DFT results

rev-vdW-DF2 predicts that the reaction Mo(NH2)(CO)3* → Mo(CO)3* + NH2* on Mo/N-terminated β-Mo2N(001) has a molybdenum-nitrogen distance in the activated complex (bond being broken) of 3.03 angstrom, a ν$_{imag}$ of the transition state (magnitude, slab frozen) of 193 cm⁻¹, a net Bader charge on the adsorbate in the activated complex of -1.65 e and a zero-point energy contribution to the forward activation barrier of 0.00 eV.